compound  case  method  remark  result
single H trapped at an O vacancy in amorphous In–Mg–O with an In:Mg cation ratio of 5:1  mean of the values at the individual sites  HSE06 + transition-state theory with r2SCAN prefactors  a learned potential made the glass; not checked against measurements  log10 of the lowest-barrier hop's rate per second (charge +1, from H on metal to a hydroxyl, at 100 °C) -0.8; log10 of the lowest-barrier hop's rate per second (charge +1, from H on metal to a hydroxyl, at 250 °C) 3.1; log10 of the lowest-barrier hop's rate per second (charge +1, from H on metal to a hydroxyl, at 400 °C) 5.4
interstitial fluorine in amorphous indium gallium zinc oxide (In:Ga:Zn = 1:3:2)  mean of the values at the individual sites  HSE06 (relaxed in HSE06) + transition-state theory with r2SCAN prefactors  a learned potential made the glass; not checked against measurements; a lower hop is often missed; one hop doesn't show how mobile it is  log10 of the lowest-barrier hop's rate per second (charge -1, F moves to another place, at 100 °C) -2.3; log10 of the lowest-barrier hop's rate per second (charge -1, F moves to another place, at 250 °C) 2.1; log10 of the lowest-barrier hop's rate per second (charge -1, F moves to another place, at 400 °C) 4.5
an O vacancy in amorphous In-Ga-Zn oxide (In:Ga:Zn = 3:1:2)  mean over sites  DD-PBE0 + transition-state theory with r2SCAN prefactors  a learned potential made the glass; not checked against measurements; only 9 of 28 sites gave a value; in r2SCAN it would probably ionise first at most sites; a larger cell would probably lower r2SCAN's barrier at most sites  log10 of the lowest-barrier hop's rate per second (charge 0, the vacancy moves, at 100 °C) -11.7; log10 of the lowest-barrier hop's rate per second (charge 0, the vacancy moves, at 400 °C) -0.2
oxygen vacancy in amorphous In–Ga–O (In:Ga = 1:5)  mean of the values at the individual sites  DD-PBE0 + transition-state theory with r2SCAN prefactors  a learned potential made the glass; not checked against measurements; only 16 of 32 sites gave a value; in r2SCAN it would probably ionise first at most sites; a larger cell would probably lower r2SCAN's barrier at most sites  log10 of the lowest-barrier hop's rate per second (charge 0, the vacancy moves, at 100 °C) -15.4; log10 of the lowest-barrier hop's rate per second (charge 0, the vacancy moves, at 400 °C) -2.2
F on O's site in amorphous Ga-Zn oxide (Ga:Zn = 1:5)  mean over sites  HISS + transition-state theory with r2SCAN prefactors  a learned potential made the glass; not checked against measurements; a lower hop is often missed; one hop doesn't show how mobile it is  log10 of the lowest-barrier hop's rate per second (charge +1, F moves to another place, at 100 °C) -6.8; log10 of the lowest-barrier hop's rate per second (charge +1, F moves to another place, at 250 °C) -1.1; log10 of the lowest-barrier hop's rate per second (charge +1, F moves to another place, at 400 °C) 2.1
F-doped amorphous Ga-Zn-O (one F_O, Ga:Zn = 1:2)  mean of the values at the individual sites  r2SCAN + transition-state theory  a learned potential made the glass; not checked against measurements; a lower hop is often missed; one hop doesn't show how mobile it is  log10 of the lowest-barrier hop's rate per second (charge +1, F moves to another place, at 100 °C) -9.1; log10 of the lowest-barrier hop's rate per second (charge +1, F moves to another place, at 250 °C) -2.7; log10 of the lowest-barrier hop's rate per second (charge +1, F moves to another place, at 400 °C) 0.9
oxygen vacancy in amorphous In–Al–O (In:Al = 2:1)  mean of the values at the individual sites  HISS + transition-state theory with r2SCAN prefactors  a learned potential made the glass; not checked against measurements  log10 of the lowest-barrier hop's rate per second (charge +2, the vacancy moves, at 100 °C) 4.6; log10 of the lowest-barrier hop's rate per second (charge +2, the vacancy moves, at 250 °C) 7.1
an O vacancy holding one H in amorphous In-Zn oxide (In:Zn = 1:5)  mean over sites  DD-PBE0 + transition-state theory with r2SCAN prefactors  a learned potential made the glass; not checked against measurements; in r2SCAN it would probably ionise first at some sites  log10 of the lowest-barrier hop's rate per second (charge +1, from H on metal to a hydroxyl, at 100 °C) -3.1; log10 of the lowest-barrier hop's rate per second (charge +1, from H on metal to a hydroxyl, at 250 °C) 1.5
oxygen vacancy in amorphous In–W–O (In:W = 5:1)  mean of the values at the individual sites  DD-PBE0 + transition-state theory with r2SCAN prefactors  a learned potential made the glass; not checked against measurements  log10 of the lowest-barrier hop's rate per second (charge +2, the vacancy moves, at 100 °C) 4.0; log10 of the lowest-barrier hop's rate per second (charge +2, the vacancy moves, at 250 °C) 6.5; log10 of the lowest-barrier hop's rate per second (charge +2, the vacancy moves, at 400 °C) 7.9
O_i in a-Ga-Zn-O (Ga:Zn = 1:1)  mean of the values at the individual sites  HSE06 (relaxed in HSE06) + transition-state theory with r2SCAN prefactors  a learned potential made the glass; not checked against measurements; a lower hop is often missed; leaves out hops that are too fast for the theory, which lowers the mean  log10 of the lowest-barrier hop's rate per second (charge -2, the spare oxide ion moves on, at 100 °C) 0.9; log10 of the lowest-barrier hop's rate per second (charge -2, the spare oxide ion moves on, at 250 °C) 4.4; log10 of the lowest-barrier hop's rate per second (charge -2, the spare oxide ion moves on, at 400 °C) 6.3